Calculated properties

Formula & Method & Remark & p-type Schottky barrier height [eV] \\
\hline
Au3Mo on amorphous Al2O3 & r2SCAN with HSE06 band edges & a learned potential made the glass; doubtful & 3.64 \\
CaSi on amorphous HfO2 & r2SCAN with HSE06 band edges & a learned potential made the glass; doubtful & 4.65 \\